Calculated properties

Within HSE06, Hf15NbRh4Zn4 (I4mm) is found to have a N(E) within ~0.4 eV of E_F of 0.478 states/eV per atom.
A Fe-on-Mo substitution (next to 8 Mo) in ordered W0.25Mo0.75 (Fm-3m) (1-in-24 replacement) was studied in r2SCAN (remark: doubtful: the k-mesh, or the interpolation on it, may be too coarse), where its relative change in volume per atom equals -0.546 %.
An As-on-S substitution (site 2 of 2) in TiSn4S2Se8 (P3m1) (1-in-6 replacement) was studied in LDA (remark: doubtful: it includes the strain energy of another functional's geometry), where its substitution energy E_sub equals 1.52 eV.
A slab model of the (100) surface of Lu2Ni2In (approx. thickness 7 Å, La instead of the outermost Lu) was studied in BEEF-vdW, where its electron work function equals 2.76 eV.
the Cu7Al (11-20) surface (R-3m) (5.2 Å thick layer) was studied in PBEsol, where its electron work function equals 4.37 eV.
Within HSE12s, the (110) surface of Y2RuCo (Fm-3m) (14.1 Å film) (remark: doubtful: the cells may be in different spin or electronic states, so their differences needn't come from the stated change) is found to have a N(E) within ~0.2 eV of E_F of 0.534 states/eV per atom.
Within HSE06, the (001) surface of Cs5AuBr4 (I4/mmm) (18.0 Å film) is found to have a surface energy per unit area of 0.08 J/m^2.
Within rVV10, a Ge-on-Sb substitution (site 2 of 4) in ordered Sb2Se0.5Te2.5 (R3m) (1-in-16 replacement) is found to have a substitution energy E_sub of 0.18 eV.
the Y4CoPd (0 1 0) surface (C2/c) (13.1 Å thick layer) was studied in PBEsol, where its surface energy per unit area equals 0.90 J/m^2.
Within r2SCAN, the (100) surface of Zr6PtPd (I4/mmm) (7.0 Å film) is found to have a mean nearest-neighbour (NN) spacing of 2.858 Å, a geometric slab thickness excluding atomic radii of 4.759 Å and a minimum interatomic distance of 2.746 Å.
A Bi-on-Sn substitution in Ag2HgSnSe2Te2 (Fmm2) (1-in-4 replacement) was studied in r2SCAN, where its N(E) within ~0.4 eV of E_F equals 0.295 states/eV per atom.
Within LDA, Ti substituting for Sc in La3ScZn4 (P4/mmm) (1 in 4) (remark: doubtful: it includes the strain energy of another functional's geometry) is found to have a substitution energy E_sub of 0.63 eV.
A sheet of VTeI (P21/m) (1 layer) was studied in r²SCAN+D3(BJ), where its E_form equals -0.66 eV/atom.
the YZrHCl (11-20) surface (R3m) (5.3 Å thick layer) was studied in optB88-vdW, where its N(E) within ~0.2 eV of E_F equals 1.013 states/eV per atom.
Within vdW-DF2, a neutral vacancy on the Ga sublattice in Ga2SSe2 (Imm2) (45 atoms/cell) is found to have a total magnetic moment per cell of 1 μB and a maximum local spin moment of 0.402 μB.
Within PBEsol, the ordered Hf0.5Zr0.5As0.5P0.5 (11-20) surface (P-6m2) (9.2 Å thick layer) is found to have an electron work function of 3.97 eV.
the Mg4PdAl (1 0 0) surface (I422) (13.4 Å thick layer) was studied in MACE-MPA-0 (machine-learned potential), where its surface energy per unit area equals 0.86 J/m^2.
Within PBEsol, the (11-20) surface of Ba2AgCu (R3m) (6.9 Å film) is found to have a N(E) within ~0.2 eV of E_F of 0.792 states/eV per atom.
Mo4CoGaSe2S6 (R3m) was studied in HSE06, where its magnetic moment equals 0.14 μB/atom.
Within r2SCAN, CoZnSn (Ama2) is found to have a lattice constant a of 4.175 Å, a unit-cell parameter b of 8.149 Å, a lattice parameter c of 5.914 Å, a density ρ of 8.023 g/cm3, a mean nearest-neighbour (NN) spacing of 2.444 Å and a minimum interatomic distance of 2.431 Å.
A neutral vacancy on the In sublattice in FrInO2 (I-42d) (32 atoms/cell) was studied in SOGGA, where its total magnetic moment per cell equals 3 μB and its maximum local spin moment equals 0.522 μB.
Within r²SCAN+D3(BJ), a sheet of HfSSe (C2/m) (2 layers) is found to have a CBM effective mass of 0.38 m₀.
Within LDA, the hexagonal close-packed Ni (11-20) surface (6.1 Å thick layer) is found to have an electron work function of 4.95 eV. When Ni (Fm-3m) is measured, the work function is 4.9 eV (approximate value, surface cleanliness uncertain).
Within r2SCAN, P substituting for As (next to 4 Y and 2 Zr) in Y3ZrAs4 (Cmmm) (1 in 16) is found to have a lattice constant a of 8.093 Å, a unit-cell parameter b of 11.40 Å, a lattice parameter c of 4.030 Å, a ⟨d⟩ from the doped site to its 6 NNs of 2.812 Å and a relative change in volume per atom of -0.474 %.
Within Hartree-Fock, BeZnSiGeAs4 (I-4) is found to have a mean atomic volume of 21.5 Å³/atom.
Within HSE06, the Y3Sb2S (11-20) surface (P-3m1) (12.5 Å thick layer) is found to have a calculated band-gap energy of 0.00 eV.
Mo substituting for Nb (next to 2 As and 4 P) in TaNb3As2P2 (P1) (1 in 9) was studied in r2SCAN, where its lattice constant a equals 3.377 Å, its unit-cell parameter b equals 6.233 Å, its lattice parameter c equals 6.808 Å, its ⟨d⟩ from the doped site to its 6 NNs equals 2.546 Å and its relative change in volume per atom equals -0.873 %.
Hg substituting for Cd (site 1 of 2) in MgCd2Zn3O6 (Pm) (1 in 4) was studied in HSE06 (remark: doubtful: it includes the strain energy of another functional's geometry), where its substitution energy E_sub equals 1.84 eV.
SrCaPI (R3m) was studied in PET-OMAD-S+D3(BJ) (machine-learned potential), where its elastic stiffness coefficient c44 equals 25.52 GPa and its Poisson's ratio from the Hill-averaged bulk and shear moduli equals 0.236.
Within r2SCAN, the SrMgPd4Sn2 (11-20) surface (R-3m) (11.3 Å thick layer) is found to have a mean nearest-neighbour (NN) spacing of 2.703 Å, a geometric slab thickness excluding atomic radii of 9.212 Å and a minimum interatomic distance of 2.533 Å.
Within BEEF-vdW, a neutral In-on-Ag antisite defect (site 1 of 2) in Ag2In (Pnma) (24 atoms/cell) is found to have a N(E) within ~0.4 eV of E_F of 0.311 states/eV per atom.
A neutral vacancy on the Zn sublattice (site 2 of 4) in Mg3Zn8Ga (Cm) (36 atoms/cell) was studied in LDA, where its N(E) within ~0.4 eV of E_F equals 0.290 states/eV per atom.